r2SCAN+rVV10 with HSE06 band edges gives Br(Se) in InAgP2Se6 [P-31c, #163] an E(+/0) - E_VBM of 0.88 eV, an E_CBM - E(+/0) of 0.57 eV, an E(0/-) - E_VBM of 0.98 eV and an E_CBM - E(0/-) of 0.46 eV.

r2SCAN with HSE06 band edges gives H(i) in cubic Sc2O3 an E(+/-) - E_VBM of 3.63 eV and an E_CBM - E(+/-) of 2.07 eV.